DFT results

Within DFT-LDA, a Hf-for-Ta substitution (Hf_Ta) (site 2 of 2) in TaSi₂C₃ (No. 8) (1 in 6) (remark: doubtful: it includes the strain energy of another functional's geometry) is found to have a substitution energy of -0.75 eV. Within HSE06 hybrid DFT, a Na-for-Ca substitution (Na_Ca) (20-fold site) in Ca₃Pd₂Au₇ (No. 12) (1 in 9) is found to have a substitution energy of 1.52 eV. Se substituting for S in Hg2STe (I-42d) (1 in 8) was studied in r²SCAN+D3(BJ)-ATM, where its substitution energy equals 0.02 eV. An As-for-N substitution (As_N) (site 1 of 4) in Hf₄ZrCN₄ (No. 107) (1 in 20) was studied in DFT (PBEsol), where its substitution energy equals 5.05 eV. Within MACE-MPA-0 (machine-learned potential), a Sb-for-Si substitution (Sb_Si) (site 3 of 5) in Sn₆GeSi₅ (No. 6) (1 in 10) is found to have a substitution energy of 0.08 eV. A Cd-for-Hf substitution (Cd_Hf) in AlB2-type HfB₂ (1 in 8) was studied in rev-vdW-DF2 (remark: doubtful: it includes the strain energy of another functional's geometry), where its substitution energy equals 6.42 eV. An Al-for-Si substitution (Al_Si) (site 2 of 2) in ZrNb₂Si₂C₅ (No. 156) (1 in 8) was studied in OFR2 (remark: doubtful: it includes the strain energy of another functional's geometry), where its substitution energy equals -0.04 eV. Pd substituting for Ni in NiSi (Pmmn) (1 in 16) was studied in DFT-LDA (remark: doubtful: it includes the strain energy of another functional's geometry), where its substitution energy equals 0.25 eV. Within HSE06 hybrid DFT, a Sb-for-As substitution (Sb_As) (site 2 of 2) in Y₈GeAs₄S₃ (No. 166) (1 in 8) is found to have a substitution energy of 1.28 eV. Ge substituting for Sn in PtNi5Sn2 (I4/mmm) (1 in 8) was studied in r2SCAN meta-GGA, where its substitution energy equals -0.06 eV. Within r2SCAN meta-GGA, Pb substituting for In (9-fold site) in AgIn5 (I4/mcm) (1 in 20) (remark: doubtful) is found to have a substitution energy of 0.22 eV. An In-for-Ga substitution (In_Ga) (site 2 of 3) in La₂Rh₃CuGa₄ (No. 115) (1 in 16) was studied in DFT (PBEsol), where its substitution energy equals 0.59 eV.